compound, system, method, remark, transition-state energy relative to the adsorbed state [eV], apparent activation energy relative to the separated reactants [eV], ΔE_rxn (separated reactants → adsorbed products) [eV], E(separated products) − E(separated reactants) [eV], ΔE_des (gaseous product) [eV]
"amorphous Al₂O₃ surface with OH groups at a density of 7.2 nm⁻², following the adsorption step Ru(DMBD)(CO)₃ → Ru(DMBD)(CO)₂* + CO", "reaction Ru(dmbd)(CO)2* + H2 → Ru(dmbd)(CO)2(H2) (which leaves the surface), lateral cell area: 1.11 nm²", r2SCAN+rVV10, not checked against measurements; one patch of a glass that a learned potential made; the slab has a lower form, 0.75, 0.65, 0.16, 0.96, 0.80